Within rev-vdW-DF2//r2SCAN+rVV10, the reaction H2O(g) + CH3* → OH* + CH4(g) (exchange with a surface group; the molecule's H atom bonds to the surface group's C atom, and the rest of the molecule stays on the surface) at a surface In atom on otherwise clean InN(10-10) (a neighbouring N bears H, 1.61 nm² cell) (remark: not checked against measurements) is found to have an activation barrier relative to the adsorbed state of 0.83 eV, an ETS − E(separated reactants) of 0.09 eV and a backward barrier from the adsorbed products of 0.96 eV.
Within HSE06 hybrid DFT, C on O's site next to N on O's site in HfO2 (space group Pca21) (charge 0, spin 1/2, on the O site with 4 Hf at a mean 2.18 Å and the O site with 4 Hf at a mean 2.18 Å, about C1 symmetry, nucleus: C with 1 N at 1.45 Å and 4 Hf at 2.18 to 2.57 Å, part of the defect and with the most spin) (remark: the electron may be partly the host's own) is found to have a ¹³C hyperfine tensor eigenvalue with the smallest absolute value of -6.90 MHz, a principal ¹³C hyperfine coupling constant of intermediate magnitude of -9.12 MHz, a largest-magnitude principal component of the carbon-13 HFC tensor of 146 MHz and a core-polarization contribution to the ¹³C isotropic hyperfine coupling constant of -59.1 MHz.
The band of the bend of NH bonded to Hf and Si (one mode per cell) at the reacting site after the step N-H* + Hf(NMe2)4 → N-Hf(NMe2)3* + HNMe2 on β-Si3N4(10-10) surface terminated with 4.5 NH2 and 4.5 NH per nm² (cell area 1.3 nm²) was studied in r2SCAN+rVV10 (remark: such values missed their lab check in r2SCAN+rVV10; the product may have lower forms), where its band position (harmonic approximation) equals 1016 cm⁻¹.
Within binary-encounter-Bethe (BEB) theory on G0W0 levels//ωB97X-D3(BJ), gaseous In(tBu)2 (name: bis(tert-butyl)indium) (remark: not checked against measurements) is found to have a total electron-impact ionization cross section Q_ion(50 eV) of 28.3 Å², a total electron-impact ionization cross section Q_ion(70 eV) of 29.5 Å², a total electron-impact ionization cross section Q_ion(100 eV) of 28.4 Å², a total electron-impact ionization cross section Q_ion(200 eV) of 22.4 Å², a total electron-impact ionization cross section Q_ion(500 eV) of 13.1 Å² and a total electron-impact ionization cross section Q_ion(1000 eV) of 7.95 Å².
N-terminated ε-TaN(10-11) with one Ta atom 3.3 Å below the surface replaced by Pd was studied in rev-vdW-DF2 (remark: this method missed its lab check on pure metals), where its substitutional formation energy E_form (Pd supplied by solid palladium, Ta removed to solid tantalum) equals 3.62 eV.
Within HISS, a Si vacancy with added H near the interface of SiO2 on 4H-SiC(11-20) (d = 2.3 Å into 4H-SiC from interface 1) (remark: one site in one model; the defect moves or rebonds away from this site; not checked against measurements) is found to have an E_bind of H (isolated-atom reference, positive = stable against loss of the atom), same charge -1 with and without the atom of 4.21 eV.
Within LAK on r2SCAN geometries, AlAs (F-43m) at a substitutional Se doping level of 6.8×10²⁰ cm⁻³ (As-site dopant fraction x = 3.12%) (periodically doped with neutral impurities, r2SCAN cell parameters from before doping, excluding SOC) (remark: not checked against measurements) is found to have a doping-induced valence band edge shift (aligned at the host cores) of -0.060 eV, an unfolded weight at the valence band edge Ev of 98 %, a Se character at the top of the valence band of 1.1 %, a host-core-aligned shift of the conduction band minimum (CBM) with doping of -0.041 eV, a spectral weight retained by the conduction band edge of 98 % and a Se share of the CB edge of 2.8 %.
Within ωB97M-V/SMD//B3LYP-D4, the second intermediate in the aqueous cleavage of the Si-P bond of SiF3-PH2 (a cluster model of phosphorus-doped silicon) by water (3 further explicit waters, in pure water, associative path; at this point: adduct) is found to have a WBI of the Si–P bond to the leaving group of 0.88, a net atomic charge of the silicon centre from intrinsic atomic orbitals of 1.75 e, an IAO partial charge of the leaving phosphorus atom of -0.22 e and a new-bond Si–O Wiberg index of 0.66.
Within r2SCAN+rVV10, the reaction Si-O + HBr → Si-Br + H-O of one molecule with one Si-O bond in SiCO glass without hydrogen (carbon content 9 at.%, represented by Si42C10O64) (transition-state structure at one low-product-energy Si–O bond of 1.67 Å, attacked Si with 4 O neighbours, leaving O with 2 Si neighbours, bond angle 133° to it at the leaving O) (remark: the glass is a bond-switching model) is found to have a q_Bader(attacked Si) of 3.18 e, an AIM charge on the departing oxygen atom of -1.53 e, an AIM charge on the bromine atom from the reactant molecule of -0.57 e and a Bader charge on the transferred H atom of 0.54 e.
Within rev-vdW-DF2//r2SCAN+rVV10, the etch step (*Ge)2(*GeH)Ge(SH) + HBr(g) → (*Ge)2(*GeH)GeBr + H2S(g) (HBr replacing SH) on Ge(100)-(2×1), with one SH and one H on each dimer, and every SH on the same side of the row (at the Ge that starts bonded to S at 2.27, Ge at 2.45, Ge at 2.46 and Ge at 2.51 Å, whose 2.27 Å bond breaks, 1.28 nm² cell) (remark: not checked against measurements) is found to have an adsorption energy ΔE_ads of the unreacted species (more negative = more strongly bound) of -0.39 eV, an overall reaction energy (isolated reactants to isolated products) of -0.36 eV, an energy of the adsorbed products relative to the separated reactants of -0.56 eV and a desorption energy of the gas-phase product of 0.20 eV.
Within HSE06 ΔSCF on r2SCAN+rVV10 geometries, a surface Si atom (bonded to O and 2 C, and to C of the adsorbate; 1.3 Å below the adsorbate-free surface's top heavy atom) beside reacted C2H2 (turned into C3H5 (with CH3 from the slab, on Si)) on α-cristobalite SiO2(101) surface with 2.4 OSi(CH3)3 and 2.4 OH groups per nm² (adsorption density 0.61 nm⁻²) (remark: its lab check passed, but had no case like this; one of several forms of this termination; other products may be lower) is found to have a BE(Si 2p3/2) relative to E_vac of the surface prior to adsorption (single-line experimental calibration) of 105.62 eV and a binding energy offset of the silicon 2p3/2 photoemission peak from the substrate's own peak of -2.24 eV.
An O vacancy (charge 0; 5.9 Å into the monoclinic HfO2 from the interface; nearest its centre are Hf at 2.0 Å, Hf at 2.0 Å and Hf at 2.1 Å) in a stack of monoclinic HfO2(001) on amorphous SiO2 was studied in PBEsol on HSE06 geometries (remark: atoms' shifts narrowly missed their lab check; one small model of the interface), where its defect-induced Hf 4f XPS binding energy shift in the initial-state approximation, averaged over 2 atoms located 2.0 Å from the center of the defect equals 0.00 eV, its initial-state contribution to the defect-induced Hf 4f binding-energy shift of an atom 2.1 Å from the defect's center equals -0.26 eV, its initial-state contribution to the defect-induced O 1s binding-energy shift of an atom 2.4 Å from the defect's center equals 0.21 eV, its initial-state contribution to the defect-induced O 1s binding-energy shift of an atom 2.6 Å from the defect's center equals 0.11 eV, its defect-induced O 1s XPS binding energy shift in the initial-state approximation, averaged over 2 atoms located 2.7 Å from the center of the defect equals 0.10 eV and its initial-state contribution to the defect-induced O 1s binding-energy shift of an atom 2.8 Å from the defect's center equals 0.06 eV.